Calculated properties

Compound & Space group & Case & experiment & Method & Remark & Result \\
\hline
vanadium selenide VSe$_{2}$ & R$\bar{3}$m & - & - & PBEsol+SOC & - & calculated band gap 0.00 eV \\
Cu2SiS2Se & Imm2 & - & - & PBEsol+D3(BJ) & - & calculated band gap 0.29 eV \\
Ca-La-Ni-Cu compound CaLaNiCu & Amm2 & under uniaxial strain of -1.5% in the [001] direction & - & r²SCAN & - & volume 23.1 Å³ per atom \\
Ga$_{2}$B$_{6}$N$_{5}$P$_{3}$ & P3m1 & - & - & HSE06 & - & formation energy -0.30 eV per atom \\
Ba-Y compound BaY & P6$_{3}$/mmc & - & - & GGA-PBEsol & - & density of states within about 0.2 eV of the Fermi level 1.518 states/eV per atom; Drude plasma energy (mean over directions) 2.956 eV; Drude plasma energy (in the basal plane) 3.152 eV; Drude plasma energy (along c) 2.520 eV; resistivity times mean free path, ρλ (mean over directions) 17.43 10⁻¹⁶ Ω m²; resistivity times mean free path, ρλ (in the basal plane) 15.81 10⁻¹⁶ Ω m² \\
barium titanium tantalum oxide BaTiTa$_{2}$O$_{8}$ & P$\bar{3}$m1 & fixed BaTiV$_{2}$O$_{8}$ cell & - & MS0 & - & calculated band gap 3.57 eV \\
platinum lead bismuth oxide PtPbBiO$_{6}$ & P312 & -1.2% (0001) biaxial strain & - & r²SCAN & - & volume 13.9 Å³ per atom \\
rock salt BaTe & - & - & a = 6.986 Å (NaCl type), density 5.13 g/cm³ (298 K) & r²SCAN & - & lattice constant a 7.062 Å; density 4.996 g/cm³; mean distance to the nearest neighbour 3.531 Å; mean distance from Te to its 6 nearest neighbours 3.531 Å \\
indium manganese mercury fluoride In$_{2}$MnHgF$_{6}$ & Fm$\bar{3}$m & - & - & PBEsol+U & doubtful & volume 16.6 Å³ per atom \\
Cs$_{2}$GeCl$_{4}$Br$_{2}$ & I4/mmm & - & - & GGA-PBEsol & - & calculated smallest direct gap 1.492 eV \\
Ca-Ru-Ga compound CaRuGa$_{2}$ & P4/mmm & - & - & SOGGA11 & - & elastic Debye temperature 339.8 K \\
InHgSbS & Cm & - & - & r²SCAN & - & volume 31.0 Å³ per atom \\
iron silicide FeSi & P6$_{3}$/mmc & - & FeSi (phase not stated): saturation moment per atom 0.1 μB (5 K, disordered alloy, per Fe atom, magnetisation measurements) & r2SCAN+SOC & - & net magnetic moment 1.02 μB per atom \\
zirconium oxide ZrO$_{2}$ & P4$_{2}$/nmc & - & band gap 5.8 eV (tetragonal) & TM & - & calculated band gap 4.10 eV \\
Pd-Ni-Al compound PdNi$_{2}$Al & P4/mmm & - & - & r2SCAN+rVV10 & - & net magnetic moment 0.21 μB per atom \\
Mo$_{3}$HfC$_{2}$N$_{2}$ & P$\bar{3}$m1 & - & - & GGA-PBEsol & - & elastic constant C33 762.0 GPa; elastic constant C44 231.4 GPa; Poisson's ratio (Hill average) 0.221; longitudinal speed of sound in a polycrystal 7.886 km/s; transverse speed of sound in a polycrystal 4.722 km/s; elastic Debye temperature 709.9 K \\
ScAg2Sb & P4/mmm & - & - & GGA-PBEsol & - & elastic constant C13 65.76 GPa; elastic constant C33 111.3 GPa; elastic constant C44 35.88 GPa; Drude plasma energy (mean over directions) 4.224 eV; Drude plasma energy (in the basal plane) 4.718 eV; Drude plasma energy (along c) 2.998 eV \\
Hf$_{3}$Ca$_{3}$Sb$_{2}$P$_{4}$ & P$\bar{1}$ & - & - & r2SCAN+SOC & - & density of states within about 0.4 eV of the Fermi level 0.163 states/eV per atom \\
Ca$_{3}$Sr$_{3}$GeO$_{8}$ & C2/m & +3% (001) biaxial strain, out-of-plane dimension fixed & - & r²SCAN & - & mean distance to the nearest neighbour 2.249 Å; shortest distance from Ca to its first shell of neighbours 2.442 Å; longest distance from Ca to its first shell of neighbours 2.538 Å \\
MgP$_{4}$O$_{8}$ & P$\bar{1}$ & - & - & MACE-MPA-0 (machine-learned potential) & without LO-TO splitting & highest zone-center phonon frequency 1107 cm⁻¹ \\
KBC & P$\bar{6}$m2 & - & - & PET-OMat-S (machine-learned potential) & - & shear modulus (Hill average) 88.52 GPa; Young's modulus (Hill average) 211.5 GPa; elastic constant C11 373.5 GPa; elastic constant C12 70.32 GPa; elastic constant C13 -18.01 GPa; elastic constant C33 261.2 GPa \\
Ti3Cu4 & I4/mmm & -1% biaxial strain in the (001) plane & - & r2SCAN+D3(BJ)-ATM & - & net magnetic moment 0.07 μB per atom \\
rubidium vanadium iodide RbVI$_{3}$ & P6$_{3}$/mmc & fixed CsVI$_{3}$ cell & - & GGA-PBEsol & without LO-TO splitting & highest zone-center phonon frequency 241 cm⁻¹ \\
titanium niobium silicide TiNbSi & P4/nmm & - & - & PET-OMat-S (machine-learned potential) & - & volume 16.7 Å³ per atom \\